First-principles data

compound; symmetry; case; functional; remark; result
Au2In; I4/mmm; Cu substituting for Au, 1 in 18; r²SCAN; -; energy of substitution 0.36 eV
CaAg2GeF8; Cmmm; (010) surface, 3.8 Å film; GGA-PBEsol; -; E_vac − E_CBM 4.19 eV
Nb8V2Mo; No. 12; (100) facet, 7.5 Å slab; HSE; -; DOS near E_F (about ±0.2 eV) 0.923 states/eV per atom
NbPt3; Pmmn; (100) surface, 9.1 Å film; r²SCAN; -; work function φ 5.04 eV
MoAlSb; -; (100) film, about 9 Å thick, with Tl for the outermost Al; LDA; -; work function φ 4.14 eV
La4SnSbSe2; No. 10; neutral Sb vacancy, periodic cell with 32 atoms; r²SCAN; -; DOS near E_F (about ±0.4 eV) 0.437 states/eV per atom
CdHgZn2Te4; Amm2; Li substituting for Hg, 1 in 4; r²SCAN; -; "calculated width of the largest electronic gap close to E_F 1.136 eV; calculated highest occupied to lowest unoccupied eigenvalue gap 0.000 eV"
Ba2AlTaO6; No. 225; Nb dopant on a Ta site, 1 of 4 replaced; r²SCAN; -; "calculated width of the largest electronic gap close to E_F 3.715 eV; calculated highest occupied to lowest unoccupied eigenvalue gap 3.715 eV"
In6GaBi; No. 123; neutral Bi-on-Ga antisite, supercell size: 32 atoms, reference: pure elements; SevenNet-0 (machine-learned potential); doubtful: it relaxed to a cell whose proportions differ from the given one's by over 8%; E_form -0.04 eV
SrInP; No. 62; (100) facet, 7.4 Å slab; SCAN+rVV10; doubtful: it includes the strain energy of another functional's geometry; E_surf 0.90 J/m2
Bi2AsS2; No. 12; (010) facet, 6.1 Å slab; HSE; -; "average nearest-neighbor distance 2.462 angstrom; slab thickness between the outermost nuclei 4.757 angstrom; closest atom–atom distance 2.232 angstrom"
NbMoS4; No. 8; two-dimensional (2D) nanosheet, 1 layer thick; r2SCAN+D3(BJ); -; energy of cleavage 0.49 J/m2
TiIn; -; (001) thin film, ~10 Å thick ({10-10} of the parent hexagonal lattice), outermost In replaced by Au; SOGGA; -; work function φ 4.36 eV
IrO2; No. 205; As dopant on an O site, 1 of 16 replaced; GGA-PBEsol; -; DOS near E_F (about ±0.4 eV) 0.588 states/eV per atom
Sc2CuGa2; No. 12; neutral Cu vacancy, periodic cell with 30 atoms; r2SCAN+D3(BJ)-ATM; -; DOS near E_F (about ±0.4 eV) 0.632 states/eV per atom
AsOF; No. 4; Se dopant on an O site, doped with 8.33% selenium; DD-RSH-CAM+SOC; -; "calculated width of the largest electronic gap close to E_F 5.893 eV; calculated highest occupied to lowest unoccupied eigenvalue gap 5.893 eV"